Task: estimate the PET-OMat-S (machine-learned potential) result for trigonal TiNbNi2Zn2 [P-3m1, #164] (remark: without LO-TO splitting).
Answer: highest zone-center phonon 313 cm⁻¹

Task: estimate the HSE06+D3(BJ) result for substitutional In on the Se site (InSe) (site 1 of 2) in triclinic SeS2 (selenium disulphide) [P1, #1] (1 in 12) (remark: doubtful).
Answer: net spin moment of the cell 1 μB

Q: What does HSE06 give for neutral antisite Te on the Sb sublattice (TeSb) (next to 2 Se and 4 Te) in a sheet of Sb2SeTe2 (20-atom cell, from the pure elements) (remark: doubtful: it includes the strain energy of another functional's geometry)?
A: The formation energy is 1.26 eV.

Task: estimate the PBEsol result for cubic HfPdCuIn [F-43m, #216].
Answer: calculated band gap 0.00 eV

Q: What does r2SCAN give for a (001)-oriented surface of wolframite-type indium orthovanadate [P2/c, #13] (4.9 Å film)?
A: The ionization energy is 8.40 eV.

Task: estimate the PBEsol result for a (100)-oriented surface of tetragonal NpOSe [P4/nmm, #129] (7.6 Å film).
Answer: mean distance to the nearest neighbour 2.382 Å, distance between the film's outermost nuclei 6.590 Å and shortest distance between two atoms 2.065 Å

Q: What does HISS+SOC give for the (11-20) surface of IrF3 [R-3c] (7.4 Å film) (remark: doubtful: it includes the strain energy of another functional's geometry)?
A: The surface energy is 1.31 J/m².

Q: What does HISS give for a (10-10)-oriented surface of rhombohedral MgSc4PtCu2 [R-3m, #166] (4.0 Å film)?
A: The work function is 3.11 eV.

Q: What does HSE06 give for a neutral Ge-site vacancy (VGe) in hexagonal La2Ni2GeSi [P-6m2, #187] (24-atom cell)?
A: The density of states within about 0.4 eV of the Fermi level is 0.580 states/eV per atom.

Task: estimate the GAM result for orthorhombic FeSO4 (iron(II) sulphate) [Pmn21, #31] (remark: not the ground state).
Answer: calculated band gap 0.26 eV

Task: estimate the r2SCAN result for a (001)-oriented surface of tetragonal Fe3Co4 [I4/mmm, #139] (9.8 Å film) (remark: doubtful: it includes the strain energy of another functional's geometry).
Answer: surface energy 2.75 J/m²

Q: What does N12 give for tetragonal NiCu8 [I4/mmm, #139]?
A: The density of states within about 0.2 eV of the Fermi level is 0.293 states/eV per atom.

Task: estimate the PBEsol+DMFT result for a nanosheet of monoclinic CoPtSe4 [C2/m, #12] (1 layer).
Answer: largest lasting moment of a d shell in the paramagnet 0.184 μB, largest instantaneous moment of a d shell 1.334 μB and mass enhancement of the quasiparticles 1.144

Task: estimate the PBEsol result for a neutral Cu-site vacancy (VCu) (next to 5 Cu and 7 Pt) in trigonal Pt2Cu [P3m1, #156] (36-atom cell).
Answer: density of states within about 0.4 eV of the Fermi level 0.855 states/eV per atom

Task: estimate the PET-MAD-S 1.6 (machine-learned potential) result for a (010)-oriented surface of orthorhombic HfAs [Cmcm, #63] (9.7 Å film).
Answer: surface energy 1.15 J/m²

Task: estimate the r2SCAN result for a neutral Pt-site vacancy (VPt) (next to 2 Pd, 8 Pt and 2 Ru) in tetragonal RuPt6Pd [P4/mmm, #123] (32-atom cell).
Answer: mean outward shift of the defect site's first shell of neighbours -0.065 Å and largest shift of a host atom 0.110 Å

Q: What does HSE06+D3(BJ) give for a sheet of TaPtSe3Te [Cm] (2 layers) (remark: doubtful)?
A: The work function is 4.29 eV.

Task: estimate the r2SCAN+D4 result for a sheet of InSbSe3 (remark: doubtful).
Answer: electron affinity 4.46 eV

Task: estimate the PET-OMat-S (machine-learned potential) result for substitutional Bi on the Se site (BiSe) (site 2 of 6) in monoclinic ordered In1.5Al0.5Se3 [Cm, #8] (1 in 18) (remark: doubtful: it includes the strain energy of another functional's geometry).
Answer: substitution energy 1.35 eV

Q: What does SCAN+rVV10 give for a neutral In-site vacancy (VIn) (site 4 of 4) in orthorhombic In4Al2P3As3 [Pmm2, #25] (24-atom cell)?
A: The calculated widest gap near the Fermi level is 0.277 eV and the calculated gap between filled and empty levels is 0.000 eV.

Q: What does HSE06 give for a neutral Zr-site vacancy (VZr) (next to 2 C and 4 N) in orthorhombic ZrNbCN [Pmm2, #25] (32-atom cell)?
A: The density of states within about 0.4 eV of the Fermi level is 0.265 states/eV per atom.

Q: What does HSE06 give for substitutional Cd on the Lu site (CdLu) in fergusonite lutetium orthoniobate [C2/c, #15] (1 in 4) (remark: doubtful: the cell isn't fully relaxed)?
A: The calculated widest gap near the Fermi level is 4.278 eV, the calculated gap between filled and empty levels is 0.469 eV, the net spin moment of the cell is 1 μB and the largest spin moment on one atom is 0.243 μB.

Task: estimate the PBEsol result for a (311)-oriented surface of L12 VCo3 (5.2 Å film) (remark: doubtful).
Answer: surface energy 3.53 J/m²

Task: estimate the optB88-vdW result for a neutral Au-site vacancy (VAu) (next to 12 Au) in cubic PtAu7 [Fm-3m, #225] (32-atom cell, Pt-rich) (remark: doubtful: it includes the strain energy of another functional's geometry).
Answer: formation energy 0.32 eV